First-principles data

crystal; symmetry; system; functional; remark; result
aminated monoclinic HfO2(001), with 3.8 bridging NH2 and 3.8 bridging OH per nm²; -; "O atom (bonded to Mo; accepting an H bond from N; one of 2 alike) of intact adsorbed MoO2Cl2, coverage 0.95 per nm²"; HSE06 ΔSCF on r2SCAN+rVV10 geometries; "not checked against measurements; the surface is metastable, as it has a lower form"; chemical shift ΔE_b of the oxygen 1s binding energy relative to oxygen bonded to molybdenum in MoO₂Cl₂ vapour -3.09 eV
ditantalum silicide (Ta₂Si); No. 140; free-standing (101) nanofilm (thickness 1.17 nm), 18-atomic-layer slab, Ta-terminated on both sides, unrelaxed spacing of 0.34 Å to the subsurface Si layer, T = 300 K, transport along [11̄1̄], projected onto atomic spheres; r2SCAN; -; "relative contribution of atomic layer 7 from the top (tantalum) to the ballistic conductance 6.9 %; relative contribution of atomic layer 8 from the top (silicon) to the ballistic conductance 0.2 %; relative contribution of atomic layer 9 from the top (tantalum) to the ballistic conductance 6.8 %; relative contribution of atomic layer 10 from the top (tantalum) to the ballistic conductance 6.7 %; relative contribution of atomic layer 11 from the top (silicon) to the ballistic conductance 0.2 %; relative contribution of atomic layer 12 from the top (tantalum) to the ballistic conductance 6.8 %"
amorphous In-Ga-Zn oxide (In:Ga:Zn = 3:2:1); -; "O atom (bonded to 1 In, 1 Ga and 2 Zn; 3.49 Å from the defect) at an O vacancy (charge +2; the missing O was bonded to 1 In, 2 Ga and 1 Zn; nearest metals Zn at 2.4 Å, Ga at 2.5 Å, In at 2.8 Å, Ga at 2.9 Å and Ga at 3.5 Å)"; HSE06 on r2SCAN geometries; "such values missed their lab check; a learned potential made the glass"; nuclear quadrupole coupling constant C_Q of ¹⁷O -2.07 MHz
molybdenum phosphide (MoP); No. 187; free-standing (112̄0) nanofilm (thickness 0.65 nm), slab of 4 atomic layers, ordered H adlayer (5.6 atoms/nm²) on the top surface; r2SCAN; "this method missed its lab check on elements' work functions; magnetic here, unlike the bulk, perhaps spuriously"; mean work function φ (upper and lower surfaces) 4.78 eV
amorphous In-Ga-Zn-O (In:Ga:Zn = 5:1:3); -; "O atom (bonded to 1 In and 3 Zn; 3.84 Å from the defect) at an O vacancy holding one H (charge -1; as H on metal; the missing O was bonded to 3 In and 1 Zn; nearest metals In at 2.0 Å, In at 2.0 Å, Zn at 2.3 Å, In at 2.5 Å and In at 3.7 Å)"; LAK on r2SCAN geometries; "such values missed their lab check; a learned potential made the glass; it may ionize in a larger cell; metals trap two of the electrons, and in HSE06 such forms are almost never as stable as charge +1"; nuclear quadrupole coupling constant C_Q of ¹⁷O -1.42 MHz
bare (100)-oriented Cu; -; band of the Mo-Cl stretch of Cl bonded to Mo (one mode per cell) at the reacting site after the step MoO2Cl2 → MoO2Cl* + Cl*, simulation cell of 1.0 nm²; PBEsol; the product may have lower forms; bond length averaged over the stretching bonds 2.246 Å
gallium(III) phosphide (GaP); No. 216; shear plane (111), shear direction [1̄1̄2], remaining stresses zero; r2SCAN; -; "strain along the plane normal under 21% shear 1.6 %; strain along the plane normal under 24.5% shear 2.2 %; strain along the plane normal under 28% shear 2.9 %; strain along the plane normal under 30.2% shear 3.3 %; strain along the plane normal under 31.5% shear 3.5 %; strain along the plane normal under 33.2% shear 3.9 %"
amorphous ternary oxide containing gallium and zinc in a mole ratio of 2 to 1; -; Ga atom (bonded to 4 O at 1.82 to 1.92 Å), melt-quench model no. 3, without defects; r2SCAN with semicore states; "such values missed their lab check; a learned potential made the glass"; ⁷¹Ga C_Q 23.1 MHz
fluorinated rutile GeO2(110), with 5.6 terminal F and 5.6 bridging F per nm²; -; recoil ejection of GeF from the surface, kick along the outward normal to the group GeF as a whole with ligands that it shared with its neighbours, which has 4 Ge-O, 1 Ge-F and 1 F-Ge bonds to the surface and whose Ge lies 1.96 Å below the highest atom, 1.07 nm² cell at 0 K; HSE06 on r2SCAN geometries; not checked against measurements; energy to remove a neutral GeF fragment to infinity without any relaxation 13.38 eV
the reaction Ru(C2H5)Cp(CO)2* + O* → Ru(C2H5)Cp(CO)* + CO2* on Ru(10-11); -; -; optB88-vdW//rev-vdW-DF2; "this method puts whole depositions too far uphill; a bond is so stretched that an adsorbate may be little more than its pieces"; reaction energy E_rxn, non-interacting separate adsorbates 0.06 eV
aqueous oxidation of the Ge-H bond of GeH2(GeH3)-H (a cluster model of germanium) by H2O2 with F⁻; -; +3 explicit H2O, [preassociated etchant] = 1 M, one-step oxidation; ωB97M-V/C-PCM//B3LYP-D4; "this method missed its lab check; B3LYP-D4 and ωB97M-V disagree, so the saddle may be misplaced; probably too high, as this functional overestimates saddles with a long O-O bond; ωB97M-V's barriers for Ge and SiGe are far above those from measured etch rates"; "ΔG‡(25 °C, largest rise from reactants or any earlier minimum) 177.3 kJ mol⁻¹; log10 of the pseudo-first-order Eyring rate constant per bond in s⁻¹ at 25 °C and 1 mol/L preassociated etchant -18.3"
clean Si₀.₅Ge₀.₅(100)-p(2×2) with buckled dimers; -; "C atom (bonded to F and 2 C; one of 2 alike) of intact adsorbed hexafluorobutadiene, 0.82 nm⁻² coverage"; r2SCAN ΔSCF on r2SCAN+rVV10 geometries; "not checked against measurements; one random arrangement of the alloy"; initial-state part of the C 1s shift (relative to C bonded to 2 C and F in gaseous C4F6) -0.13 eV
a free-standing (011) film of 4 cation layers cut from polar orthorhombic (Pca21) ZrO2; -; polar axis c, with 3 H2O taken up on each face and 1 × (H⁺ taken off on the positive face and H⁺ added on the negative face) per 38 Å² cell; r2SCAN on r2SCAN+rVV10 geometries; not checked against measurements; "surface energy per unit area (mean of both faces, relative to the crystal and free H2O at 0 K) -0.18 J m⁻²; E_rel w.r.t. monoclinic P21/c bulk and H₂O(g) at 0 K -58.1 meV per cation"
HZO (HfZrO₄); No. 7; pair made of a Sc-on-Hf substitution and a C-on-O substitution, polar orthorhombic phase, Hf and Zr in alternate (001) planes, charge +2, spin 1/2, on the O site with 1 Hf and 2 Zr at a mean 2.11 Å, about C1 symmetry, nucleus: Zr with 7 O at 2.09 to 2.26 Å, 3.21 Å from the atom with the most spin; PBEsol on HSE06 geometries; "the isotropic part is numerically unsure by about 3 MHz; the isotropic part lacks core polarization"; a_iso(⁹¹Zr) -17.5 MHz
single Cl atom inserted into amorphous Ru₃₇Ta₃₇N₂₆; -; in one cell, at the most stable site, with nearby atoms N 2.64, Ta 2.64, Ta 2.66, Ta 2.69, N 2.77, Ta 2.82, N 2.88, N 2.89, N 2.90, Ta 2.92, Ta 3.36 Å away, without zero-point energy; r2SCAN; "not checked against measurements; a learned potential made the glass"; E_sol (most stable site, per atom, vs. Cl₂ gas) -1.37 eV
amorphous ternary oxide containing indium and zinc in a mole ratio of 1 to 1; -; "Zn atom (bonded to 4 O; 3.41 Å from the defect) at interstitial H (charge -1; as H on metal; nearest metals In at 1.8 Å, In at 1.9 Å, Zn at 2.9 Å, Zn at 3.0 Å and Zn at 3.2 Å)"; r2SCAN; "such values missed their lab check; a learned potential made the glass; usually not the lowest form at this charge"; "QCC C_Q for Zn-67 23.4 MHz; asymmetry η_Q of the quadrupole coupling tensor 0.50"
zinc blende cadmium telluride; -; Os-on-Cd substitution, total spin moment of 0 μB in the +2 charge state and 1 μB in the +1 charge state; HISS; such values missed their lab check; "Franck–Condon relaxation energy in charge state +2 after a vertical transition from charge state +1 0.32 eV; Huang–Rhys factor on the q = +2 potential energy surface, starting from the q = +1 structure 34; energy of the effective phonon mode at charge +2, 1D configuration coordinate for the +2/+1 transition 9 meV; Franck–Condon relaxation energy in charge state +1 after a vertical transition from charge state +2 0.33 eV; Huang–Rhys factor on the q = +1 potential energy surface, starting from the q = +2 structure 33; energy of the effective phonon mode at charge +1, 1D configuration coordinate for the +2/+1 transition 9 meV"
amorphous SiO₂ with 4.1 OH/nm²; -; "band of the C-C stretch of CH2 bonded to C and Si (mixed with the C-C stretch of CH3 bonded to C; one mode per cell) at the reacting site after the step O-H* + Si(nPr)Cl3 → O-Si(nPr)Cl2* + HCl, simulation cell of 1.5 nm²"; rev-vdW-DF2; "such values missed their lab check in r2SCAN+rVV10; one small patch, and a learned potential made the glass; the product may have lower forms"; harmonic frequency 885 cm⁻¹
bare Si(001) slab with the (2×1) reconstruction; -; "band of the symmetric Si-Cl stretch of Cl bonded to Si (mixed with the motion of the slab's own bonds; Si-Si stretch of Si bonded to three Cl and Si; the lower in wavenumber of 2 such; one mode per cell) at the reacting site after the step SiHCl3(g) → SiCl3* + H* (at the two atoms of one dimer (bare Si and bare Si)), simulation cell of 2.4 nm²"; PBEsol; "the product may have lower forms; less sure, as it couples to atoms that were held"; harmonic frequency 362 cm⁻¹
MgZn3Se4; P-43m; interstitial Si, an ordered alloy, with the pure elements as reservoirs; r2SCAN with HSE06 band edges; "a lower state may be missing; not checked against measurements"; "midgap formation energy 3.50 eV; most stable charge state with the Fermi level at midgap 2 e"
single interstitial Mg atom in a-SrTiO₃; -; net charge +2, Fermi energy at midgap, cell average over ground-state sites; PBEsol on r2SCAN geometries; "not checked against measurements; a learned potential made the glass"; "heat of solution relative to bulk Mg -3.07 eV; dissolution energy with respect to a free Mg atom -4.79 eV"
amorphous ternary oxide containing indium and gallium in a mole ratio of 2 to 1; -; "O atom (bonded to 3 In; to 4 In without the defect; 2.52 Å from the defect) at interstitial H (charge -1; as H on metal; nearest metals Ga at 1.6 Å, In at 2.5 Å, In at 2.8 Å, In at 3.0 Å and Ga at 3.2 Å)"; r2SCAN; "such values missed their lab check; a learned potential made the glass; usually not the lowest form at this charge"; "nuclear quadrupole coupling constant C_Q of ¹⁷O 2.76 MHz; asymmetry η_Q of the quadrupole coupling tensor 0.63"
wurtzite ZnO; P63mc; vanadium (V, which isn't a vacancy) on Zn's site, charge +1, spin 1, about C3v symmetry, nucleus: V with 4 O at 1.91 to 1.92 Å, part of the defect and with the most spin; r2SCAN on HSE06 geometries; -; local spin population from Voronoi analysis 1.829 electrons
amorphous In-Ga-Zn-O (In:Ga:Zn = 5:1:6); -; "In atom (neighbours O at 2.05, 2.08, 2.12, 2.18 and 2.21 Å; nearest metal In at 3.03 Å; 2.67 Å from the defect) at interstitial H (charge +1; as a hydroxyl; nearest metals In at 2.6 Å, In at 2.7 Å, In at 2.7 Å, Zn at 2.9 Å and Ga at 2.9 Å)"; HSE06 ΔSCF on r2SCAN geometries; "not checked against measurements; a learned potential made the glass; includes a lasting rearrangement of the glass; without the cell's charged background, about 0.2 eV higher per unit of positive charge"; In 3d chemical shift in binding energy, referenced to the average of all In sites in the defect-free film -0.07 eV